DFT results

Zr2SiPTe2 (P-4m2, #115); DFT (LDA); density of states within about 0.2 eV of the Fermi level: 0.256 states/eV per atom
hexagonal ScZn<sub>2</sub> (No. 189); r2SCAN+SOC; volume: 17.0 Å³ per atom
tetragonal HfPdRh<sub>2</sub> (No. 123); WC; formation energy: -0.76 eV per atom
hexagonal cobalt monogermanide (CoGe) (No. 191); DFT-PBEsol (remark: without LO-TO splitting); highest zone-center phonon frequency: 373 cm⁻¹
rhombohedral Pb<sub>4</sub>SSnTe<sub>4</sub> (No. 166); DFT-HSE06; computed band gap: 0.74 eV
monoclinic As<sub>2</sub>CsH<sub>2</sub>Rb (No. 8); DFT-HSE06; computed band gap: 1.06 eV
tetragonal CaIn<sub>2</sub>La<sub>4</sub>N<sub>2</sub>Sr (No. 139), +2.4% uniaxial strain along [110]; DFT-r2SCAN; volume: 27.2 Å³ per atom
monoclinic HfP<sub>2</sub>Y (No. 12); DFT-r2SCAN; lattice constant a: 6.628 Å; lattice constant b: 3.826 Å; lattice constant c: 6.698 Å; density: 6.820 g/cm³; mean distance to the nearest neighbour: 2.683 Å; mean distance from Hf to its 6 nearest neighbours: 2.649 Å